Simulation summary

Formula; Symmetry; Method; Density [g/cc]; Nearest-neighbor distance averaged over all atoms [Å]; Lattice parameter along the a axis [Å]; ⟨d_NN⟩ (Al site, 8-fold coordination) [Å]
cubic AgCu2Al; F-43m; r2SCAN; 7.965; 2.608; 6.022; 2.608